Calculated properties

With DFT-r2SCAN, we obtain for MnAu3Sn4 [P3m1] a net magnetization of 0.54 μB per atom.

Calculations on a H interstitial defect in chalcopyrite As2BeSn with r²SCAN+rVV10, against HSE06's band edges yield a position of the defect's donor level below E_CBM of 0.46 eV, an acceptor level above the VBM of 0.86 eV, a deepest defect level measured from the nearest band edge of 0.46 eV and an E_f(H_i⁺, E_F = E_VBM) of 1.38 eV.

With DFT-r2SCAN, we obtain for Fe15Pd44Be [P4/m] a shear modulus of 70 GPa and an elastic modulus (E) of 186 GPa.

With DFT-r2SCAN, we obtain for the (302) surface of RhPdP [Pnma] a WF of 4.81 eV.

With DFT-r2SCAN, we obtain for a (101) slab of KNaP2 [#19] a VBM depth below vacuum of 1.86 eV.

Calculations on NaPSn [#160] with r²SCAN+rVV10 yield an incompressibility of 36 GPa.

Calculations on Ba3Y2O5 [I4/mmm] with r²SCAN+rVV10 yield a shear modulus of 24 GPa and an elastic modulus (E) of 60 GPa.

With evGW0, we obtain for MgTe2Zn [#122] a computed energy gap of 3.62 eV.